Ba4CuNiTi2O12 [Cm]
functional: r2SCAN
density: 6.12 g/cm³
energy above competing phases: 46 meV/atom
cohesive energy: 5.56 eV/atom

Mg6PdTi5Br36 (magnesium palladium titanium bromide) [P321]
functional: HSEsol
energy of formation: -1.34 eV per atom

Ca-Cu-Al compound CaCu3Al2 [Pnma]
functional: r2SCAN
volume: 17.0 Å³ per atom

CsY3Te4 (cesium yttrium telluride) [R-3m]
functional: r2SCAN+rVV10
shear modulus: 23 GPa
Young's modulus: 58 GPa